α-quartz SiO2 (P3221), Nb on Si's site; G₀W₀@r²SCAN + r²SCAN relaxation energies (remark: less sure for a partly filled d or f shell; a charge may not be stable; the host's gap may be too narrow; not converged with the cell's size; not checked against measurements); transition level above valence band (0/-1): 7.83 eV; transition level above valence band (-1/-2): 7.91 eV
Ru(0001)/bcc Ta(110) CSL heterointerface containing H, one solute atom per 0.76 nm², with Ta strained 0.2% and -1.8% to fit a 6:5 surface-cell match at 19.5° rotation; RPBE (remark: the same calculation in r2SCAN missed its lab check; an idealized interface, with no sites tried inside the Ta; the conductor would break within itself first); Rice-Wang change in the work of separation per solute atom (negative if embrittling) (solute on the Ru fracture surface): -0.34 eV
Si(111) with an overlayer of SiO₂, Si atom (bonded to 3 O at 1.61 to 1.64 Å; 0.0 Å from the defect's centre; 4.8 Å into the amorphous SiO2 from the interface) at a Si dangling bond (backed by three O) (charge 0; spin moment 1 μB; 4.8 Å into the amorphous SiO2 from the interface) in a stack; HSE (remark: one small model of the interface); intrinsic-atomic-orbital (IAO) charge of Si (ground state): 1.40 e
gaseous CoCl(tmeda), name: chloro(tetramethylethylenediamine)cobalt; ωB97M-V//ωB97X-D3(BJ); ground-state spin multiplicity: 3
rutile GeO₂, Ag substituting for Ge, energetically preferred configuration in each charge state; HSE (remark: not checked against measurements); relaxation volume (charge +1, Fermi level at the valence band top): 5.1 Å³; relaxation volume (charge +1, Fermi level at the conduction band bottom): 13.5 Å³; slope of the formation energy with tensile biaxial strain in the (001) plane (charge +1, Fermi level at the valence band top): -64 meV/%; slope of the formation energy with tensile strain under uniaxial stress along [100] (charge +1, Fermi level at the valence band top): -18 meV/%
amorphous Al₂O₃ with 7.2 OH/nm², reaction [C6H6N]* + GaMe3 → Me* + [C6H6N]GaMe2 (GaMe3 = trimethylgallium) at a full inhibitor layer of aniline (bound by aniline + OH* → C6H6N* + H2O; 4.5 per nm²), less one molecule per cell,, simulation cell cross-section 1.11 nm²; optB88-vdW//r²SCAN+rVV10 (remark: not checked against measurements; one patch of a glass that a learned potential made; the slab has a lower form); reaction energy (from the separated reactants to the adsorbed products): 0.18 eV; reaction energy (from the separated reactants to the separated products): 0.77 eV
L10 CuAu; RPBE (remark: not checked against measurements; the lattice has imaginary phonons at 295 K in one or more functionals); electron-phonon coupling constant λ: 0.211; transport electron-phonon coupling constant λ_tr (along a): 0.210; transport electron-phonon coupling constant λ_tr (along c): 0.209; logarithmic average phonon energy ω_log: 9.12 meV
Ce-doped tetragonal Hf₀.₅Zr₀.₅O₂ (P42/nmc) with 12.5% of the cation sites substituted, in-plane lattice fixed to the polar phase's (001) plane at 0% biaxial strain, most stable orientation of this phase, one Hf₁₄Zr₁₄Ce₄O₆₄ special quasirandom structure; GGA-PBEsol (remark: the same calculation in r2SCAN+rVV10 missed its lab check); mean static permittivity (at fixed strain): 72.8; static permittivity normal to the film (at fixed strain, with its fourfold axis in the film's plane): 97.7; lowest principal static permittivity (at fixed strain): 21.6; middle principal static permittivity (at fixed strain): 85.9; highest principal static permittivity (at fixed strain): 110.9